First-principles data

Within LDA, a sheet of NbW$_2$S$_6$ (+2.4% uniaxial strain along a shortest lattice vector) is found to have a length of lattice vector a of 3.263 Å, a b of 16.48 Å, a mean nearest-neighbor separation of 2.386 Å, an out-of-plane distance between the outermost atoms of 3.086 Å, a min. Nb–1NN distance of 2.430 Å and a longest Nb–neighbour distance in the first coordination sphere of 2.441 Å.
TaSbO$_5$ (Cmcm, No. 63) was studied in PBE, where its length of lattice vector a equals 7.524 Å, its b equals 9.314 Å, its c-axis lattice parameter equals 7.514 Å, its density ρ equals 4.827 g cm⁻³ and its mean nearest-neighbor separation equals 1.908 Å.
Ir$_5$Ni$_2$Pt (Pm, No. 6) (at 6 GPa) was studied in PBEsol, where its length of lattice vector a equals 4.580 Å, its b equals 4.326 Å, its c-axis lattice parameter equals 5.322 Å, its density ρ equals 20.05 g cm⁻³, its mean nearest-neighbor separation equals 2.601 Å and its average of the 12 shortest interatomic distances from the Ir site equals 2.654 Å.
Within PBEsol, Hf2Ti3N5 (I4/mmm) is found to have a length of lattice vector a of 3.074 Å, a c-axis lattice parameter of 21.72 Å, a density ρ of 9.231 g cm⁻³ and a mean nearest-neighbor separation of 2.122 Å.
Hf$_2$ZrAl (Pmm2, No. 25) (+0.8% biaxial strain in the (010) plane) was studied in PBEsol, where its length of lattice vector a equals 3.120 Å, its b equals 4.925 Å, its c-axis lattice parameter equals 5.335 Å, its density ρ equals 9.625 g cm⁻³, its mean nearest-neighbor separation equals 3.014 Å and its min. Zr–1NN distance equals 3.018 Å.
Within r2SCAN, SrCaSn$_2$O$_6$ (Fm$\bar{3}$m, No. 225) (at 5 GPa) is found to have a length of lattice vector a of 8.017 Å, a density ρ of 5.944 g cm⁻³, a mean nearest-neighbor separation of 2.170 Å, a min. Ca–1NN distance of 2.834 Å, a longest Ca–neighbour distance in the first coordination sphere of 2.834 Å and a relative change in volume ΔV/V$_0$ of -2.735 %.
InGaZnO$_4$ (R3m, No. 160) (-1% biaxial strain in the (0001) plane) was studied in PBEsol, where its length of lattice vector a equals 3.285 Å, its c-axis lattice parameter equals 26.05 Å, its density ρ equals 6.426 g cm⁻³, its mean nearest-neighbor separation equals 1.980 Å, its min. O–1NN distance equals 1.896 Å and its longest O–neighbour distance in the first coordination sphere equals 2.186 Å. Experiment gives InGaZnO4 (R-3m) a density of 6.1 g/cm³ (single crystal, epitaxial film, X-ray reflectivity).
Within PBEsol, EuBi$_3$ (P4/mmm, No. 123) (+1.5% biaxial strain in the (001) plane) (remark: doubtful: the k-mesh, or the interpolation on it, may be too coarse) is found to have a length of lattice vector a of 4.969 Å, a c-axis lattice parameter of 4.861 Å, a mean nearest-neighbor separation of 3.476 Å, a min. Bi–1NN distance of 3.476 Å and a longest Bi–neighbour distance in the first coordination sphere of 3.513 Å.
bcc Nb (at 15 GPa) was studied in PBEsol, where its length of lattice vector a equals 3.194 Å, its density ρ equals 9.471 g cm⁻³, its mean nearest-neighbor separation equals 2.766 Å, its min. Nb–1NN distance equals 2.766 Å, its longest Nb–neighbour distance in the first coordination sphere equals 2.766 Å and its relative change in volume ΔV/V$_0$ equals -6.875 %. In the lab, Nb (Im-3m) at ambient pressure shows a = 3.294 Å. In the lab, Nb (cubic, Im-3m) at ambient pressure shows a density of 8.57 g/cm³ (298 K).
tetragonal GeBiSbTe4 (No. 119) was studied in PBE, where its length of lattice vector a equals 6.184 Å, its c-axis lattice parameter equals 12.15 Å, its density ρ equals 6.530 g cm⁻³, its mean nearest-neighbor separation equals 3.050 Å, its min. Sb–1NN distance equals 3.082 Å and its longest Sb–neighbour distance in the first coordination sphere equals 3.093 Å.
Within PBE, CrVO$_4$ (Cmmm, No. 65) (started as Cmmm) is found to have a length of lattice vector a of 6.359 Å, a b of 6.430 Å, a c-axis lattice parameter of 2.880 Å, a density ρ of 4.708 g cm⁻³, a mean nearest-neighbor separation of 1.915 Å and a shortest Cr nearest-neighbor distance of 1.919 Å.
Within r2SCAN+D3(BJ), W2Mo2S3Te5 (Pm) (-1.5% uniaxial strain along [100]) is found to have a length of lattice vector a of 5.747 Å, a b of 3.400 Å, a c-axis lattice parameter of 14.02 Å, a density ρ of 7.849 g cm⁻³, a mean nearest-neighbor separation of 2.524 Å and a min. W–1NN distance of 2.381 Å.
Within PBEsol, GaVC2 (P3m1) (+1.2% biaxial strain in the (0001) plane) is found to have a length of lattice vector a of 3.434 Å, a density ρ of 5.058 g cm⁻³, a mean nearest-neighbor separation of 1.960 Å, a longest Ga–neighbour distance in the first coordination sphere of 2.123 Å and a lattice strain perpendicular to the (0001) planes of -1.642 %.
HgAlO2 (R-3m) was studied in PBEsol, where its length of lattice vector a equals 2.881 Å, its c-axis lattice parameter equals 19.31 Å, its density ρ equals 9.317 g cm⁻³, its mean nearest-neighbor separation equals 2.142 Å, its min. Al–1NN distance equals 1.923 Å and its longest Al–neighbour distance in the first coordination sphere equals 1.923 Å.
Within PBE, beta-Ge$_3$N$_4$ (+2% biaxial strain in the (0001) plane) is found to have a length of lattice vector a of 8.292 Å, a c-axis lattice parameter of 3.090 Å, a density ρ of 4.944 g cm⁻³, a mean nearest-neighbor separation of 1.867 Å, a min. Ge–1NN distance of 1.865 Å and a longest Ge–neighbour distance in the first coordination sphere of 1.891 Å. In experiments on unstrained Ge3N4 (phase not stated), the density is 5.24 g/cm³ (298 K). In experiments on unstrained Ge3N4 (β, P63/m), a = 8.028, c = 3.077 Å.
Within PBE, GaAlN$_2$ (P3m1, No. 156) (+2% uniaxial strain along [1-100]) is found to have a length of lattice vector a of 3.216 Å, a c-axis lattice parameter of 10.24 Å, a density ρ of 4.575 g cm⁻³, a mean nearest-neighbor separation of 1.928 Å, a min. Al–1NN distance of 1.910 Å and a longest Al–neighbour distance in the first coordination sphere of 1.941 Å.
Within PBEsol, La$_2$FeCoO$_6$ (P$\bar{1}$, No. 2) is found to have a length of lattice vector a of 5.376 Å, a b of 5.383 Å, a c-axis lattice parameter of 5.398 Å, a density ρ of 7.269 g cm⁻³, a mean nearest-neighbor separation of 2.009 Å and a min. O–1NN distance of 1.902 Å.
Within PBE+U, RbKCrF$_5$ (C2/m, No. 12) is found to have a length of lattice vector a of 13.65 Å, a b of 5.831 Å, a c-axis lattice parameter of 7.618 Å and a β angle of the conventional unit cell of 118.4 °.
Cu2CoSn (Fm-3m) (at 8 GPa) was studied in r2SCAN (remark: doubtful: the run may have ended in a false, metastable or unconverged electronic or spin state), where its length of lattice vector a equals 5.922 Å, its density ρ equals 9.746 g cm⁻³, its mean nearest-neighbor separation equals 2.564 Å, its min. Cu–1NN distance equals 2.564 Å and its longest Cu–neighbour distance in the first coordination sphere equals 2.564 Å. When Cu2CoSn (Heusler, Fm-3m) at ambient pressure is measured, a = 5.982 Å.
Cu$_3$In$_2$AlO$_6$ (C2/m, No. 12) (at 6 GPa) was studied in PBE, where its length of lattice vector a equals 11.65 Å, its b equals 3.116 Å, its c-axis lattice parameter equals 9.408 Å, its density ρ equals 6.075 g cm⁻³, its mean nearest-neighbor separation equals 1.901 Å and its min. O–1NN distance equals 1.813 Å.
Within rev-vdW-DF2, WSnSe$_4$ (P$\bar{6}$m2, No. 187) is found to have a length of lattice vector a of 3.508 Å, a c-axis lattice parameter of 13.00 Å, a density ρ of 7.411 g cm⁻³, a mean nearest-neighbor separation of 2.658 Å, a min. Se–1NN distance of 2.591 Å and a longest Se–neighbour distance in the first coordination sphere of 2.725 Å.
Within PBEsol, In$_3$Ga$_2$AlSb$_6$ (Cm, No. 8) (-1.5% biaxial strain in the (001) plane) is found to have a length of lattice vector a of 22.89 Å, a b of 4.410 Å, a c-axis lattice parameter of 7.796 Å, a density ρ of 5.538 g cm⁻³, a mean nearest-neighbor separation of 2.687 Å and a min. Al–1NN distance of 2.635 Å.
Hf$_3$ZrN$_2$ (Amm2, No. 38) (at 5 GPa) was studied in r2SCAN, where its length of lattice vector a equals 3.232 Å, its b equals 7.449 Å, its c-axis lattice parameter equals 7.533 Å, its density ρ equals 11.99 g cm⁻³, its mean nearest-neighbor separation equals 2.210 Å and its min. Zr–1NN distance equals 2.244 Å.
Within PBE, Ce$_3$HfO$_8$ (P4/mmm, No. 123) (at 4.5 GPa) is found to have a length of lattice vector a of 3.757 Å, a c-axis lattice parameter of 10.70 Å, a density ρ of 7.989 g cm⁻³, a mean nearest-neighbor separation of 2.291 Å, a min. O–1NN distance of 2.243 Å and a longest O–neighbour distance in the first coordination sphere of 2.753 Å.